First-principles data

Within DFT-r2SCAN, tetragonal SrRuO3 (I4/mcm) ([001] axis strained by +2%, remaining dimensions unchanged) (remark: without LO-TO splitting) is found to have a highest optical phonon frequency at Γ of 647 cm⁻¹.
LaH2Br (R-3m) (under 1.5 GPa) was studied in HSE06+D3, where its volume change equals -4.990 %.
Zn5Se4Te (R3m) was studied in DFT-PBEsol, where its lowest optical phonon frequency at Γ (imaginary shown as negative) equals 33.26 cm⁻¹.
Within WC, ordered Cs0.5Rb0.5Te (Pmc21) (remark: doubtful: it includes the strain energy of another functional's geometry) is found to have a mixing energy relative to CsTe and RbTe in the Pbam structure of 5.678 meV/atom.